polar orthorhombic (Pca21) Hf0.5Zr0.5O2 with Lu on 12.5% of the cation sites and Ta on 12.5% of the cation sites, stress-free, one quasi-random Hf12Zr12Lu4Ta4O64 cell
functional: HSE06
remark: not checked against measurements
theoretical energy gap (counting any defect levels): 5.25 eV

Pca21-phase Hf₀.₅Zr₀.₅O₂ with aluminum on 6.25% of its cation sites, 1.56% of its O sites vacant to compensate and a further 1.56% vacant without compensation, stress-free, one quasi-random Hf15Zr15Al2O62 cell, uniform polarization reversal through the tetragonal structure
functional: HSE06 on r2SCAN+rVV10 geometries
remark: the tetragonal structure is distorted
theoretical energy gap (at the transition state): 2.07 eV

Ge-doped t-ZrO₂ (P42/nmc, 12.5% Ge on cation sites), stress-free, one quasi-random Zr28Ge4O64 cell
functional: LDA
remark: not checked against measurements; the tetragonal cell is distorted, and is tetragonal only on average
theoretical energy gap (counting any defect levels): 3.54 eV

La,F-codoped t-Hf₀.₅Zr₀.₅O₂ (P42/nmc) with 12.5% La on the cation sublattice and 6.25% F on the anion sublattice, stress-free, one quasi-random Hf14Zr14La4O60F4 cell
functional: HSE06 on r2SCAN+rVV10 geometries
remark: not checked against measurements; the tetragonal cell is distorted, and is tetragonal only on average
theoretical energy gap (counting any defect levels): 5.69 eV

monoclinic (P21/c) HfO2 with La on 3.12% of the cation sites, Al on 3.12% of the cation sites and compensating vacancies on 1.56% of the O sites, stress-free, one quasi-random Hf30LaAlO63 cell
functional: HSE06 on r2SCAN+rVV10 geometries
remark: not checked against measurements
theoretical energy gap (counting any defect levels): 4.99 eV

h-BN-like GaN with 8.33% Y substitution on the cation sublattice, layers constrained to be planar, clamped to the wurtzite phase's (0001) plane at 0% biaxial strain, one quasi-random Ga44Y4N48 cell
functional: r2SCAN+rVV10
remark: the same calculation in HSE06 missed its lab check
theoretical energy gap (counting any defect levels): 2.26 eV

La-doped tetragonal (P42/nmc) Hf₀.₅Zr₀.₅O₂ with La on 12.5% of cation sites and compensating vacancies on 3.12% of O sites, clamped to the polar phase's (111) plane at -2% biaxial strain, in its own lowest orientation, one quasi-random Hf14Zr14La4O62 cell
functional: LDA
remark: not checked against measurements; the tetragonal cell is distorted, and is tetragonal only on average
theoretical energy gap (counting any defect levels): 3.81 eV

rutile TiO2 with 2 Lu for Ti and 1 O vacancy in 8 formula units, lowest arrangement found, stress-free, space group Imm2
functional: r2SCAN+rVV10
remark: not checked against measurements; 4f levels left out
theoretical energy gap: 2.87 eV

O-doped wurtzite GaN with O on 6.25% of anion sites and charge-compensating vacancies on 2.08% of cation sites, stress-free, Ga47N45O3 cell
functional: LDA
remark: the same calculation in HSE06 missed its lab check
theoretical energy gap (counting any defect levels): 1.56 eV

oxygen-deficient tetragonal Hf₀.₅Zr₀.₅O₂ (P42/nmc), 1.56% of O sites vacant with no charge compensation, clamped to the polar phase's (111) plane at +2% biaxial strain, in its own lowest orientation, one quasi-random Hf16Zr16O63 cell
functional: PBEsol
remark: not checked against measurements; the tetragonal cell is distorted, and is tetragonal only on average
theoretical energy gap (counting any defect levels): 1.23 eV

antipolar Pbca-Hf₀.₅Zr₀.₅O₂ with 12.5% of the host cations replaced by aluminum and 12.5% by niobium, stress-free, one quasi-random Hf12Zr12Al4Nb4O64 cell
functional: r2SCAN
remark: not checked against measurements
theoretical energy gap (counting any defect levels): 3.26 eV

Mg-Ta codoped zincblende GaN with 25% and 12.5% of the cations replaced, respectively, stress-free, one quasi-random Ga30Mg12Ta6N48 cell
functional: r2SCAN
remark: the same calculation in HSE06 missed its lab check
theoretical energy gap (counting any defect levels): 1.68 eV

h-BN-like GaN with 50% In substitution on the cation sublattice, layers constrained to be planar, stress-free, one quasi-random Ga24In24N48 cell
functional: HSE06 on r2SCAN+rVV10 geometries
remark: this method missed its lab check
theoretical energy gap (counting any defect levels): 1.62 eV

tetragonal P42/nmc Hf₀.₅Zr₀.₅O₂ with In and Nb substituting 12.5% and 12.5% of the cations, respectively, stress-free, one quasi-random Hf12Zr12In4Nb4O64 cell
functional: PBEsol
remark: not checked against measurements
theoretical energy gap (counting any defect levels): 3.24 eV

non-polar orthorhombic (Pbcn) HfO2 with uncompensated vacancies on 1.56% of the O sites, stress-free, Hf32O63 cell
functional: r2SCAN+rVV10
remark: not checked against measurements
theoretical energy gap (counting any defect levels): 2.17 eV

antipolar orthorhombic (Pbca) ZrO2 with Bi on 12.5% of the cation sites and compensating vacancies on 3.12% of the O sites, stress-free, one quasi-random Zr28Bi4O62 cell
functional: HSE06 on r2SCAN+rVV10 geometries
remark: not checked against measurements
theoretical energy gap (counting any defect levels): 3.64 eV